{"formula": "a-InGaZnO4 at a low density of 5.53 g/cm³", "case": "O atom (bonded to 1 In, 1 Ga and 2 Zn; 2.87 Å from the defect) at an O vacancy (charge 0; the missing O was bonded to 1 Ga and 3 Zn; nearest metals Zn at 1.7 Å, Ga at 1.8 Å, Zn at 2.2 Å, Zn at 3.3 Å and Zn at 3.5 Å)", "xc": "DFT-r2SCAN", "remark": "not checked against measurements; a learned potential made the glass; with the core hole its sign may differ", "initial-state O 1s core-level binding energy shift relative to the O average in the defect-free film [eV]": -0.21, "initial-state O 1s core-level binding energy shift relative to the same atom in the defect-free structure [eV]": -0.22}